DFT results

## gallium on the arsenic site near the Al$_{2}$O$_{3}$/GaAs(001) interface (As-terminated GaAs), 9.4 Å into the GaAs from interface 2, the lower As-terminated (001) face of GaAs against Al2O3, at a site bonded to 4 Ga
HSE06 results
remark: one site in one model; one charge is only metastable; not converged with the cell's size; this method missed its lab check
E(+2/+1) − E$_{V}$, with E$_{V}$ of GaAs: -0.24 eV
energy from the +2/+1 defect transition level up to the GaAs CBM: 1.49 eV
ε(+2/+1) − E$_{VBM}$, a-Al$_{2}$O$_{3}$: 3.47 eV
separation between the amorphous Al$_{2}$O$_{3}$ conduction-band edge and the +2/+1 trap level, E$_{C}$ − E$_{t}$: 1.97 eV
E(+1/0) − E$_{V}$, with E$_{V}$ of GaAs: -0.02 eV
energy from the +1/0 defect transition level up to the GaAs CBM: 1.27 eV